Simulation summary

When a MoS2/WS2/MoS2 trilayer with AbA CaC AbA stacking (registry given bottom first, anions in caps, strained to a shared lattice constant a) is calculated with r2SCAN+rVV10 (remark: not checked against measurements), the share of the CBM partial charge density in layer 2 from the bottom is 0.00 % and the share of the CBM partial charge density in layer 3 from the bottom is 50 %.